Simulation summary

We ran r2SCAN meta-GGA on Fe2OsRh in Fm-3m and found that its largest atom-resolved magnetic moment is 3.23 μ_B, its saturation magnetization is 0.00 T, its magnitude of the spin polarization at the Fermi level is 0.00 % and its energy by which FM order is favored over the best competing order is -188 meV per magnetic atom.
We ran r2SCAN meta-GGA on Sc2HfTaOs4 in R-3m and found that its net spin moment is 0.00 μB per atom.
When the (010) facet of Zr3Sn in Cmcm is calculated with the study of adsorption in HSE06+D4 (starting from r2SCAN's structures), the energy change on hydrogen adsorption using the HSE06 hybrid functional with Grimme's D4 dispersion is -0.34 eV.
When Ni2V2O7 in P-3 is calculated with r2SCAN+rVV10 (remark: the magnetic order is undecided), the net spin moment is 0.00 μB per atom.
When BiSbO3 in Imma is calculated with r2SCAN meta-GGA (remark: with spin-orbit coupling), the decomposition energy ΔEd (compound minus competing phases) is 61 meV atom⁻¹.
When Mn10Zn2C5 in C2/m is calculated with r2SCAN meta-GGA, the bulk modulus B is 135 GPa.
We ran r2SCAN meta-GGA on Ti5WO13 in P2/m and found that its ρ is 4.49 g/cc, its decomposition energy ΔEd (compound minus competing phases) is 49 meV atom⁻¹ and its cohesive energy (E_coh) is 6.66 eV per atom.
When Li2Ca11Mg21Ge2O36 in P3m1 is calculated with PBE0, the ρ is 3.61 g/cc and the decomposition energy ΔEd (compound minus competing phases) is 135 meV atom⁻¹.
We ran r2SCAN meta-GGA on the (131) facet of LaMn2Ni3 in Cmmm and found that its vacuum work function is 3.42 eV.
We ran r2SCAN meta-GGA on the (110) facet of TaMo7Ge4Si12 in P4/mmm and found that its surface energy is 2.11 J m⁻².
We ran r2SCAN meta-GGA on the (151) facet of ScGaGe in Cmcm and found that its vacuum work function is 4.05 eV.
We ran r2SCAN meta-GGA on La3Au3Sb4 in I-43d and found that its ρ is 9.32 g/cc, its decomposition energy ΔEd (compound minus competing phases) is -69 meV atom⁻¹ and its cohesive energy (E_coh) is 4.31 eV per atom.